First-principles data

- the reaction Ru(tmm)(CO)3(g) + 26/9 O3(g) → Ru(s) + 4 CO2(g) + 3 CO(g) + 7/3 H2(g) + 2/3 H2O(g), tmm: trimethylenemethane: rev-vdW-DF2 (remark: this method missed its lab check, putting depositions too far uphill) reaction energy (electronic) -18.90 eV, thermodynamic driving force as ΔG of reaction at 200 °C, each gas at 1 bar -23.22 eV, thermodynamic driving force as ΔG of reaction at 300 °C, each gas at 1 bar -24.03 eV, thermodynamic driving force as ΔG of reaction at 400 °C, each gas at 1 bar -24.84 eV
- WCl6 (g) + 3 Al(CH3)3 (g) = W (s) + 3 Al(CH3)Cl2 (g) + 3 C2H6 (g): RPBE//rev-vdW-DF2 (remark: this method missed its lab check, putting depositions too far uphill) reaction energy (electronic) -7.36 eV, thermodynamic driving force as ΔG of reaction at 200 °C, each gas at 1 bar -8.07 eV, thermodynamic driving force as ΔG of reaction at 300 °C, each gas at 1 bar -8.26 eV, thermodynamic driving force as ΔG of reaction at 400 °C, each gas at 1 bar -8.43 eV